Computed values

formula  case  method  Hirshfeld charge q(Y) [e]  Hirshfeld charge on each methylamido ligand [e]
gaseous Y(NHMe)3  name: tris(methylamido)yttrium  ωB97X-D3(BJ)  0.85  -0.29